Formula & Symmetry & System & Functional & Remark & Result & measured \\
\hline
ordered CdS0.25Se0.5Te0.25 & Pma2 & - & TM & - & computed largest energy gap near the Fermi level 0.596 eV; computed E_LUMO − E_HOMO 0.596 eV & - \\
Cl2H12O6Sr & P321 & Se replacing Cl, 1 of 4 replaced & HSE & - & computed largest energy gap near the Fermi level 2.847 eV; computed E_LUMO − E_HOMO 2.029 eV; M_tot per cell 1 μ_B; maximum atom-resolved spin moment 0.538 μ_B & - \\
ordered Hf0.75Zr0.25S0.5Se1.5 & - & 2D form & HSE & - & computed largest energy gap near the Fermi level 1.462 eV; computed E_LUMO − E_HOMO 1.462 eV & - \\
OsTlO3 & R-3 & neutral Tl-on-Os antisite, 40-atom cell & HSE & doubtful & computed largest energy gap near the Fermi level 0.476 eV & - \\
ordered Mg0.25Cd0.25Hg0.5Te & P-42m & Ga replacing Cd, 1 of 4 replaced & HSE & - & computed largest energy gap near the Fermi level 0.856 eV; computed E_LUMO − E_HOMO 0.000 eV & - \\
CsF4Fe & Pbcm & - & LDA+U & not the ground state & computed largest energy gap near the Fermi level 1.984 eV; computed E_LUMO − E_HOMO 1.984 eV & - \\
HfPt2S8Sn & Cm & - & r2SCAN+D3(BJ) & - & computed largest energy gap near the Fermi level 1.076 eV; computed E_LUMO − E_HOMO 1.076 eV & - \\
AsGa2In4P5 & Pm & - & DSH & - & computed largest energy gap near the Fermi level 1.447 eV; computed E_LUMO − E_HOMO 1.447 eV & - \\
ordered Hg0.4Zn0.6Se & Cm & neutral Hg on the Se site (site 2 of 3), calculated in a cell of 30 atoms & LDA & - & computed largest energy gap near the Fermi level 0.324 eV; computed E_LUMO − E_HOMO 0.324 eV & - \\
ordered PbS0.625Se0.375 & P-1 & Te replacing Se (site 1 of 2), 1 of 6 replaced & r2SCAN0 & - & computed largest energy gap near the Fermi level 1.579 eV; computed E_LUMO − E_HOMO 1.579 eV & - \\
ordered Hf0.75Ti0.25Se2 & - & neutral Hf vacancy (site 2 of 2) in a sheet, calculated in a cell of 36 atoms & HISS & - & computed largest energy gap near the Fermi level 1.071 eV; computed E_LUMO − E_HOMO 0.000 eV & - \\
magnesium metasilicate & Imm2 & - & HSE & - & computed largest energy gap near the Fermi level 6.624 eV; computed E_LUMO − E_HOMO 6.624 eV & MgSiO3 (enstatite, Pbca): band gap = 8.8 eV (300 K, normal-incidence specular reflectance) \\
AgHg2AlSe4 & I-42m & - & HSE & - & computed largest energy gap near the Fermi level 0.952 eV; computed E_LUMO − E_HOMO 0.952 eV & - \\
ordered Ga0.6Al0.4P0.2As0.8 & Cm & - & r2SCANh & - & computed largest energy gap near the Fermi level 2.119 eV; computed E_LUMO − E_HOMO 2.119 eV & - \\
HfPt2Se8Sn & P2/m & Rh replacing Pt (site 2 of 2), 1 of 4 replaced & vdW-DF2 & - & computed largest energy gap near the Fermi level 0.267 eV; computed E_LUMO − E_HOMO 0.000 eV & - \\
HfSiC2 & P63mc & Sb substituting for Si (site 2 of 2), 1 in 12 & HSE12 & - & computed largest energy gap near the Fermi level 1.051 eV; computed E_LUMO − E_HOMO 0.349 eV; M_tot per cell 1 μ_B; maximum atom-resolved spin moment 0.110 μ_B & - \\